Calculated properties

r²SCAN+rVV10 predicts that the reaction O-H* + Sn(tBu)(NMe2)3 → O-Sn(tBu)(NMe2)2* + HNMe2 (first ligand exchange) on hydroxylated α-Al2O3(0001), with 15.3 bridging OH per nm² (1.37 nm² cell) (remark: not checked against measurements) has an energy of adsorption of the unreacted species (exothermic taken as negative) of -1.17 eV, a reaction energy at the best site found, after byproduct desorption and relative to the separated reactants of -1.38 eV and a reaction energy ΔEr before product desorption, referenced to the separated reactants of -0.27 eV.
PBEsol at r²SCAN's lattice gives a vacancy of Cd next to interstitial H in zinc-blende CdTe [F-43m] (charge +1, Cs symmetry, local vibrational mode: the 2nd highest of 3 found about its light atoms, a bend or wag of H across its bond to Te) a harmonic wavenumber for a supercell of 64 lattice sites with single-k-point sampling of 393 cm-1.
HSE06 on r²SCAN geometries predicts that an O atom (bonded to 4 Zn; 2.66 Å from the defect) at interstitial H (charge -1; as H on metal; nearest metals Zn at 1.6 Å, Zn at 1.7 Å, Zn at 2.4 Å, Zn at 2.4 Å and Zn at 3.0 Å) in Ga-Zn-O in the amorphous phase (Ga:Zn at. ratio 1:5) (remark: such values missed their lab check; a learned potential made the glass; usually not the lowest form at this charge) has a ¹⁷O QCC (C_Q) of -3.12 MHz.
r²SCAN on r²SCAN+rVV10 geometries predicts that the reaction S-S + HBr → S-Br + H-S of one molecule with one S-S bond in glassy GeS₂ (at one 2.06 Å bond picked as typical, with the attacked S bonded to 2 S, and the leaving S to 1 S and 1 Ge at an angle of 96° to the bond) (remark: barely checked against measurements; a learned potential made the glass; probably about 0.2 eV too low, to judge by coupled cluster on molecules) has a barrier height ΔE‡ relative to the infinitely separated molecule and glass of 1.70 eV and an activation energy Ea from the lowest-energy pre-reaction state at the bond of 1.49 eV.
G0W0@ωB97X-D3(BJ)//ωB97X-D3(BJ) predicts that gaseous Ti(O)H (name: hydridooxotitanium) (remark: not checked against measurements) has a binding energy of occupied level 1 counted down from the HOMO, degenerate levels counted once of 8.1 eV, a binding energy of occupied level 2 counted down from the HOMO, degenerate levels counted once of 9.7 eV, a binding energy of occupied level 3 counted down from the HOMO, degenerate levels counted once of 11.4 eV, a binding energy of occupied level 4 counted down from the HOMO, degenerate levels counted once of 11.5 eV and a binding energy of occupied level 5 counted down from the HOMO, degenerate levels counted once of 26.5 eV.
harmonic transition-state theory on RPBE//rev-vdW-DF2 predicts that CH₃CH₂I(ads) → CH₃CHI(ads) + H(ads) on Ir(111) with 1.9 nm⁻² of preadsorbed hexafluoroacetylacetonate (1.61 nm² cell, hfac: hexafluoroacetylacetonate) (remark: the reactant is unbound in this method, so this means little) has a log10 k_fwd (s⁻¹) at 200 °C of 2.2, a log10 k_fwd (s⁻¹) at 300 °C of 3.9 and a log10 k_fwd (s⁻¹) at 400 °C of 5.1.
r²SCAN+rVV10 predicts that the reaction GaCl(g) → GaCl* (adsorption of a growth species) on clean AlAs(001)-c(4×4)β (1.28 nm² cell) (remark: a bond of the slab itself opens) has a change in the cell's outward dipole (with the molecule adsorbed, from the slab before adsorption) of -0.32 e Å.
DD-PBE0 gives one Cl atom replacing one O atom in amorphous In-Ga-Zn oxide (In:Ga:Zn atomic ratio 1:4:1) (average over sites) (remark: a learned potential made the glass; not checked against measurements; some of its traps are shallow in r2SCAN, and may ionise in a larger cell) a trap depth Ec − Et (+1/-1) of -0.04 eV.
rev-vdW-DF2//r²SCAN+rVV10 predicts that the etch step (*Si)3CH + H2O(g) → (*Si)2CH2 + *Si(OH) (H2O breaking the C-Si back bond) on 4H-SiC(0001̄):H (1 H per top C) (cell area 0.98 nm²) (remark: not checked against measurements; on the hexagonally stacked one of this polytype's two terraces) has an adsorption energy of the pre-reaction complex (negative if exothermic) of -0.14 eV.
rev-vdW-DF2 predicts that adsorbed O atom on CH₂CHCH₂-precovered Mo(321), CH₂CHCH₂ precoverage 2.7 × 10¹⁴ cm⁻² (supercell area of 1.11 nm²) has a shortest interfacial O–Mo bond, adsorbate O to surface Mo of 2.00 Å.
DFT (PBEsol) gives the Ruddlesden-Popper form of Ba₄Zr₃O₁₀ ((001) film at +2% biaxial strain, space group Cmce, the ideal Ruddlesden-Popper cell's axes a ≤ b, single domain at 0 K and fixed strain) (remark: not checked against measurements; its symmetry isn't settled) a large-signal out-of-plane permittivity over ±1 MV/cm of 26.1, an induced out-of-plane polarisation at a field of 1 MV/cm of 2.22 μC/cm2 and a capacitive energy density at 1 MV/cm (E ⊥ film plane) of 1.11 J/cm³.
r2SCAN meta-GGA predicts that a La-on-Hf substitution (LaHf) in ferroelectric orthorhombic HfO₂ (spin-polarized, total moment 3 μB at charge state +2 and 2 μB at charge state +1) (remark: the same atoms are lower as another defect; the spin is unsure; one charge would lose its carrier to a band; from an extrapolated curve; such values missed their lab check) has a relaxation energy in charge state +2, from the equilibrium geometry of charge state +1 of 0.67 eV and a Huang–Rhys factor in charge state +2, starting from the geometry of charge state +1 of 21.